Calculated properties

[GGA-PBEsol] Ba2La2Co4O11 (Pmmm, No. 47), neutral vacancy on the Ba sublattice, 38-atom simulation cell: DOS near E_F (about ±0.4 eV) = 0.661 states/eV per atom, spin polarisation near the Fermi level = -55.55 %, total magnetic moment per cell = 15.6 μ_B, highest spin moment of any atom = 1.839 μ_B
[r²SCAN-L] Nb3Au2 (I4/mmm, No. 139), Pt at the Au position, substitution level 1/10: DOS near E_F (about ±0.4 eV) = 0.692 states/eV per atom
[r²SCAN+D3(BJ)-ATM] In4BiTe2 (I41/amd, No. 141), P at the Te position, substitution level 1/8: theoretical E_gap (HOMO-LUMO) = 0.000 eV
[r2SCAN meta-GGA] UNi4In (F-43m, No. 216), Cd at the In position, substitution level 1/4: highest spin moment of any atom = 1.624 μ_B